Q: What does DFT-PBE give for ZrSnN$_2$Cl$_2$ in C2/m, #12?
A: The computed band gap is 1.30 eV.

Q: What does DFT-PBE give for strontium at the yttrium position in rock-salt YSb (1 in 16)?
A: The substitution energy is 0.74 eV.

Task: estimate the DFT (LDA) result for selenium at the chlorine position in KCl in Immm, #71 (under -1% of biaxial strain in the (110) plane, 1 in 16).
Answer: computed widest gap near the Fermi level 3.495 eV and computed gap between filled and empty levels 0.000 eV
As measured, undoped KCl (Fm-3m) has a band gap of 8.4 eV (direct).

Q: What does r2SCAN+rVV10 give for a W$_2$MoGe$_2$Si$_4$(100) slab in Fmm2, #42 (9.2 Å film) (remark: doubtful: it includes the strain energy of another functional's geometry)?
A: The surface energy is 2.47 J/m2.

Q: What does DFT (LDA) give for a Mn$_2$ZnAl(110) slab in P4/mmm, #123 (5.7 Å film)?
A: The density of states within about 0.2 eV of the Fermi level is 0.816 states/eV per atom, the spin polarisation near the Fermi level is -26.38 % and the largest spin moment on one atom is 3.489 μB.

Q: What does DFT-r2SCAN give for carbon at the nitrogen position (site 2 of 4) in YAl$_3$N$_4$ in P3m1, #156 (1 in 16)?
A: The net spin moment of the cell is 1 μB and the largest spin moment on one atom is 0.313 μB.

Task: estimate the rev-vdW-DF2 result for rhombohedral graphite (C) in R$\bar{3}$m, #166 (under -0.75% of biaxial strain in the (0001) plane).
Answer: computed gap between filled and empty levels 0.037 eV

Q: What does rev-vdW-DF2 give for Sn$_2$SbS$_2$I$_3$ in Cmc2$_1$, #36?
A: The mean electron mass is 0.25 m_e.

Q: What does PBE+D3(BJ) give for a two-dimensional crystal of HgSnSe$_3$ in P3m1, #156 (2 layers)?
A: The mean distance to the nearest neighbour is 2.722 Å, the height between the outermost atoms is 15.86 Å and the mean spacing of the layers is 9.296 Å.

Q: What does DFT-PBE give for the (010) surface of CoNiB2 in Amm2 (7.2 Å film)?
A: The work function is 4.92 eV.

Q: What does DFT-r2SCAN give for arsenic at the selenium position (site 1 of 2) in Cd$_3$Se$_2$Te in P3m1, #156 (1 in 18)?
A: The lattice constant a is 4.423 Å, the lattice constant c is 10.93 Å, the mean distance from the doped site to its 4 nearest neighbours is 2.574 Å and the change in volume per atom is -0.151 %.

Task: estimate the PET-OMat-S+D3(BJ) (machine-learned potential) result for a neutral vacant nitrogen site (next to 3 Al and 1 In) in InAlN$_2$ in P3m1, #156 (36-atom cell, from the pure elements).
Answer: defect formation energy 3.34 eV

Task: estimate the SevenNet-0 (machine-learned potential) result for Ni$_8$Mg$_3$MnSn$_4$ in Pm$\bar{3}$m, #221.
Answer: bulk modulus 129 GPa

Task: estimate the DFT-PBEsol result for a NiPt(11$\bar{2}$0) slab in R$\bar{3}$m, #166 (6.7 Å film).
Answer: surface energy 2.37 J/m2

Task: estimate the DFT-PBEsol result for a neutral Ga-on-Cu antisite in chalcopyrite CuGaSe2 in I-42d (32-atom cell).
Answer: mean outward shift of the defect site's first shell of neighbours 0.123 Å and largest shift of a host atom 0.125 Å

Q: What does DFT (LDA) give for Ti$_8$C$_5$ in R$\bar{3}$m, #166?
A: The density of states within about 0.4 eV of the Fermi level is 0.519 states/eV per atom.

Q: What does DFT (LDA) give for the (110) surface of CsCl-type CoSi in Pm-3m (9.7 Å film)?
A: The density of states within about 0.2 eV of the Fermi level is 0.769 states/eV per atom, the spin polarisation near the Fermi level is -2.89 % and the largest spin moment on one atom is 0.346 μB.

Task: estimate the PET-OMAD-S+D3(BJ) (machine-learned potential) result for a CuPt-ordered InGaP$_2$(11$\bar{2}$0) slab in R3m, #160 (8.1 Å film).
Answer: surface energy 0.99 J/m2

Q: What does PET-OMAD-S (machine-learned potential) give for KNa3Ag8S6 in Cm?
A: The transverse speed of sound in a polycrystal is 1.624 km/s and the elastic Debye temperature is 199.2 K.

Task: estimate the mBJ result for CaMgNi$_4$O$_8$ in I$\bar{4}$, #82.
Answer: hole mass (harmonic mean over directions) 2.096 m_e and largest spin moment on one atom 1.072 μB

Q: What does DFT-PBE give for the (11-20) surface of VBC in P-6m2 (5.5 Å film) (remark: doubtful: it includes the strain energy of another functional's geometry)?
A: The surface energy is 1.46 J/m2.

Q: What does DFT (LDA) give for InAl$_3$C$_3$ in P$\bar{6}$m2, #187 (remark: doubtful: it includes the strain energy of another functional's geometry)?
A: The energy of formation is 0.33 eV/atom.

Task: estimate the HSE06@PBE result for a two-dimensional crystal of Mo$_3$S$_5$Se in Cm, #8 (1 layer) (remark: doubtful).
Answer: ionization energy 6.09 eV

Task: estimate the DFT (LDA) result for neutral antisite copper on the zinc sublattice in CuZnO$_2$ in P3m1, #156 (36-atom cell).
Answer: mean outward shift of the defect site's first shell of neighbours -0.017 Å and largest shift of a host atom 0.059 Å

Task: estimate the DFT (LDA) result for a sheet of CdMnCl4 in C2/m (1 layer).
Answer: electron affinity 4.60 eV

Q: What does PBE+D3(BJ) give for neutral antisite sulfur on the platinum sublattice in HfPtSSe$_3$ in Pm, #6 (24-atom cell)?
A: The mean outward shift of the defect site's first shell of neighbours is 0.016 Å and the largest shift of a host atom is 0.120 Å.

Q: What does DFT-PBEsol give for Ge substituting for In (site 1 of 2) in In2GaAl2P5 in R3m (1 in 8)?
A: The lattice constant a is 3.972 Å, the lattice constant c is 48.44 Å, the mean distance from the doped site to its 4 nearest neighbours is 2.371 Å and the change in volume per atom is -1.015 %.

Task: estimate the DFT-PBEsol result for LiAg$_2$Cd in Fm$\bar{3}$m, #225.
Answer: volume 16.9 Å³/atom

Q: What does DFT-r2SCAN give for copper at the lithium position in LiAg$_3$ in P6$_3$/mmc, #194 (16.7% Cu) (remark: doubtful)?
A: The density of states within about 0.4 eV of the Fermi level is 0.240 states/eV per atom.

Task: estimate the PET-OMAD-S (machine-learned potential) result for a neutral vacant silicon site (next to 3 Ge and 1 Si) in Si$_3$Ge$_5$ in Pmm2, #25 (under +0.75% of biaxial strain in the (100) plane ({110} on the underlying cubic axes), 32-atom cell, Ge-rich).
Answer: defect formation energy 2.60 eV

Task: estimate the DFT-PBE result for tin at the aluminum position in Cs$_2$AgAlCl$_6$ in Fm$\bar{3}$m, #225 (1 in 4) (remark: doubtful).
Answer: net spin moment of the cell 0.380 μB and largest spin moment on one atom 0.094 μB

Task: estimate the DFT-PBE result for mercury at the aluminum position (site 2 of 3) in TaAl$_5$ in P6$_3$22, #182 (3.33% Hg).
Answer: lattice constant a 5.057 Å, lattice constant c 8.979 Å, mean distance from the doped site to its 12 nearest neighbours 2.929 Å and change in volume per atom 1.489 %